1. a bilayer of PtSSe (S-Pt-Se from the bottom) on GaS midway between AbbA BaC and AbbA CbA stacking, sites lettered from the bottom, anions in capitals, strained to a common lattice: LDA (remark: not checked against measurements) energy relative to AbbA BaC stacking 12.51 meV per unit cell, interlayer spacing between the facing atomic planes 2.983 Å, electrostatic potential step (vacuum above minus below) 496.0 mV